{"formula": "Zr4Ni5Ag3Sn4", "sg": "P-43m", "xc": "PET-OMat-S (machine-learned potential)", "formation energy [eV per atom]": -0.30}
{"formula": "Mg2ZrTiIr2Zn2", "sg": "P-4m2", "xc": "r²SCAN+SOC", "formation energy [eV per atom]": -0.52}
{"formula": "Au2InBi2", "sg": "P21/m", "xc": "r2SCAN", "remark": "doubtful: it includes the strain energy of another functional's geometry", "formation energy [eV per atom]": -0.02}
{"formula": "Ca2MgSe3", "sg": "Immm", "xc": "HSE06", "formation energy [eV per atom]": -1.91}